Simulation summary

1. CuNi₂Pd₃ (space group P4mm, no. 99): DFT-r2SCAN volume 13 Å³ per atom
2. ZrOSe (space group P4/nmm): vdW-DF-cx volume 17 Å³ per atom
3. B₁₀Y₇ (space group Immm, no. 71), spin-unpolarized: DFT-r2SCAN volume 15 Å³ per atom
4. InLaN₅Sc₃ (space group C2/m, no. 12): DFT-r2SCAN volume 13 Å³ per atom